Calculated properties

Crystal; Space group; System; Functional; Result
CuAl7; C2/m; -; PET-OMat-S (machine-learned potential); volume 16 Å³ per atom
AgAu₂Ga₂; P3̄m1; -; r²SCAN-L; volume 19 Å³ per atom
beta-barium hexafluorozirconate; -; biaxially strained by -1.5% in the (001) plane; HSE06; calculated band gap 8.8 eV
In4PAsSb2; P3m1; -; AM05; energy of formation -0.1 eV per atom